Computed values

formula  symmetry  system  theory  remark  result
(110) face of silicon with every top atom singly terminated by hydrogen and a subsequent HCl loading of 2.4 nm⁻²  -  recoil ejection of SiHCl2 from the surface, kick along the outward normal to the group SiHCl2 as a whole, which has 1 Si-Si bond to the surface and whose Si lies 1.19 Å below the highest atom, 1.25 nm² cell at 0 K  HSE06 on r2SCAN geometries  the same calculation in r2SCAN missed its lab check on differences between elements' cohesive energies  E_removal (neutral SiHCl2 to infinite separation, unrelaxed) 3.05 eV
anatase TiO2 with 1 Sc for Ti and 1 Cl for O in 16 formula units  -  lowest arrangement found, stress-free, space group Pm  r2SCAN+rVV10  not checked against measurements  smallest of the lattice parameters a, b and c 3.785 Å; intermediate unit-cell length 3.835 Å; longest cell parameter 9.608 Å; unit-cell volume per formula unit (V/Z) 34.86 Å^3; largest atomic shift from an ideal position 0.89 Å
hydrolytic Si–O cleavage facilitated by aqueous H2PO4⁻ in a Si(OSiH3)3-OH cluster representing SiO2  -  3 further explicit waters, etchant at 1 mol/L, associative path  r2SCAN-D4/SMD//B3LYP-D4  this method missed its lab check; in ωB97M-V/SMD it lies below a neighboring minimum, so is no barrier from that side  G(TS3, H transfer) − G(isolated reactants) at 25 °C 47.3 kJ/mol
amorphous In-Zn oxide (In:Zn = 1:3)  -  O atom (bonded to 4 Zn; 2.52 Å from the defect) at interstitial H (charge -1; as H on metal; nearest metals Zn at 1.5 Å, Zn at 1.8 Å, Zn at 2.1 Å, Zn at 2.7 Å and Zn at 3.1 Å)  LAK on r2SCAN geometries  such values missed their lab check; a learned potential made the glass; usually not the lowest form at this charge  ¹⁷O quadrupole coupling C_Q (eQV_zz/h) 2.18 MHz
amorphous In-Ga-O with In:Ga = 1:5  -  O atom (bonded to 1 In and 2 Ga; 2.83 Å from the defect) at interstitial H (charge +1; as a hydroxyl; nearest metals Ga at 2.2 Å, Ga at 2.5 Å, In at 2.6 Å, Ga at 2.8 Å and Ga at 3.0 Å)  r2SCAN  such values missed their lab check; a learned potential made the glass  ¹⁷O quadrupole coupling C_Q (eQV_zz/h) 5.49 MHz; asymmetry ηQ of the quadrupole coupling tensor 0.41
SiH3CH3 adsorbed on the Si-terminated (011) surface of MnP-type RhSi (axes b < a < c) with 12.6 Si per nm² adsorbed beforehand  -  1.58 nm² cell  optB88-vdW//rev-vdW-DF2  the same calculation in rev-vdW-DF2 missed its lab check on clean surfaces; the search may have missed a lower arrangement of the layer  E_ads (negative if bound) -0.42 eV
α-cristobalite SiO2(101) slab with 4.9 single Si–OH groups per square nanometer of surface  -  reaction O-Al(NMe2)2* + H2O → O-Al(NMe2)(OH)* + HNMe2 (co-reactant's ligand exchange; following O-H* + Al(NMe2)3 → O-Al(NMe2)2* + HNMe2; the grafted Al is bonded to one O and one OH of the surface), 1.63 nm² cell  r2SCAN+rVV10  not checked against measurements  ΔE_rxn (separated reactants → separated products, best site found) -0.61 eV; ΔE (separated reactants → adsorbed products, before desorption) -1.81 eV
the reaction HN(CH3)2* → N(CH3)2* + H* on Al-terminated γ-TiAl(110) precovered with 8.8 C per nm²  -  1.37 nm² cell  rev-vdW-DF2  the layer has a lower arrangement that the search missed; the surface itself rearranges; counts from the reactant's rearranged layer; may include a further rebuilding of the surface; the layer is metastable  N-H bond length in the transition state (breaking bond) 1.51 Å; abs(ν_imag) at the TS, rigid slab 893 1/cm; zero-point energy correction to the forward activation energy -0.21 eV
reaction Ir(MeCp)(chd)* → Ir(chd)* + (MeCp)* on Ir(211) precovered with 7.7 CO per nm²  -  1.82 nm² cell, chd: 1,3-cyclohexadiene  optB88-vdW//rev-vdW-DF2  the same calculation in rev-vdW-DF2 missed its lab check on clean surfaces' barriers; it binds differently on the clean surface  ΔETS relative to the clean surface (gas-phase reference for both) 2.45 eV
reaction CN* → C* + N* on Al-terminated D023-ZrAl3(110)  -  -  optB88-vdW//rev-vdW-DF2  the same calculation in rev-vdW-DF2 missed its lab check  activation barrier relative to the adsorbed reactant 1.17 eV
aluminum- and vanadium-codoped HfO2, space group Pbcn (No. 60), cation-site fractions 3.12% Al and 3.12% V  -  stress-free, one quasi-random Hf30AlVO64 cell  r2SCAN+rVV10  not checked against measurements  shortest edge length of the pseudo-cubic unit cell 4.879 Å; middle pseudocubic lattice parameter 5.166 Å; longest pseudocubic lattice constant 5.681 Å
B-niobium pentoxide  C2/c  point defect Co_Nb  r2SCAN  this charge state isn't settled  closest cobalt–oxygen distance, charge state +5 1.68 Å; off-centre displacement of the Co atom at charge +5 1.49 Å; closest cobalt–oxygen distance, charge state +3 1.75 Å; off-centre displacement of the Co atom at charge +3 1.36 Å; closest cobalt–oxygen distance, charge state -1 1.76 Å; off-centre displacement of the Co atom at charge -1 0.24 Å